When the (110) surface of InAlN2 [I-42d] (5.0 Å film) is calculated with PBE, the surface energy γ is 1.75 J m-2. When a (110) slab of hafnium titanium nitride HfTiN₂ [P4/mmm, no. 123] (film thickness 4.4 Å) is calculated with PET-OMAD-S (machine-learned potential), the surface energy γ is 1.37 J m-2. When the trirutile-type magnesium tantalate (100) surface (film thickness 7.1 Å) is calculated with PBEsol, the surface energy γ is 1.22 J m-2. We ran PET-MAD-S 1.6 (machine-learned potential) on a (100) slab of tin (Sn) [Imma, no. 74] (film thickness 8.6 Å) and found that its surface energy γ is 0.42 J m-2. When Sn (phase not stated) is measured, the mean surface energy is 0.68 J/m² (at melting point). We ran EAM (force field) on a (112̄0) slab of Fe-Pt-Ni compound FePt₂Ni₄ [R3̄m, no. 166] (film thickness 6.6 Å) and found that its surface energy γ is 2.39 J m-2. We ran MACE-MPA-0 (machine-learned potential) on the (001) surface of strontianite (SrCO3) [Pnma] (17.0 Å film) and found that its surface energy γ is 0.75 J m-2. We ran r²SCAN on the (001) surface of MnNbSi2 [P21] (14.3 Å film) (remark: doubtful: it includes the strain energy of another functional's geometry) and found that its surface energy γ is 2.15 J m-2. We ran SevenNet-l3i5 (machine-learned potential) on the (001) surface of rock-salt CaSe [Fm-3m] (17.9 Å film) and found that its surface energy γ is 0.35 J m-2. We ran PBE on a (101̄0) slab of sodium indate (NaInO₂) [R3̄m, no. 166] (film thickness 3.8 Å) and found that its surface energy γ is 1.77 J m-2. We ran PET-OMAD-S (machine-learned potential) on the beta-germanium nitride (0001) surface [P6₃/m, no. 176] (film thickness 6.2 Å) and found that its surface energy γ is 2.04 J m-2. We ran r2SCAN+D3(BJ)+SOC on the rock salt lutetium monosulfide (001) surface [Fm3̄m, no. 225] (film thickness 15.9 Å) (remark: doubtful: it includes the strain energy of another functional's geometry) and found that its surface energy γ is 0.87 J m-2. When a (101̄0) slab of titanium indium nitride Ti₂InN₃ [P3̄m1, no. 164] (film thickness 10.6 Å) is calculated with MACE-MPA-0 (machine-learned potential), the surface energy γ is 1.12 J m-2.